r2SCANh run on CdZnS2 [Pmc21] finished: calculated band gap = 2.6 eV
r2SCAN meta-GGA run on Li4TiS4 [I-4] finished: crystal density = 1.80 g/cm³, cohesion energy = 4.02 eV atom⁻¹
r2SCANh run on RbLiLu2O4 [R3m] finished: calculated band gap = 4.5 eV
r2SCAN meta-GGA run on Mn2NiAuBi2 [P-4m2] finished: ΔHf = -0.1 eV atom⁻¹
r2SCAN meta-GGA run on LuYF6 [P-6] finished: net magnetic moment μ = 0.0 μB/atom
r2SCAN meta-GGA run on MoReB [Fmmm] finished: ΔHf = -0.3 eV atom⁻¹
r2SCAN meta-GGA run on Na2SiSe3 [C2/m] finished: crystal density = 3.06 g/cm³, cohesion energy = 3.39 eV atom⁻¹
r2SCAN+D4 run on zirconium trichloride [P63/mcm] finished: ΔHf = -2.1 eV atom⁻¹; vs experiment: ZrCl3 (phase not stated): formation enthalpy -171 kcal/mol, or -1.85 eV/atom (298 K)
r2SCAN meta-GGA run on MgVCo2 [Fm-3m] finished: calculated band gap = 0.0 eV
HSE06 hybrid DFT run on NaMn4HO4 [I-4] finished: net magnetic moment μ = 0.0 μB/atom
r2SCAN+rVV10 run on BaCuN [C2/c] finished: net magnetic moment μ = 0.0 μB/atom
r2SCAN+U run on NaNiGaF6 [P312] (remark: the magnetic order is undecided) finished: largest site-resolved magnetic moment = 1.75 Bohr magnetons, saturation magnetisation μ_0M_s = 0.21 T, min(E_non-FM) − EFM = 0.0 meV per magnetic atom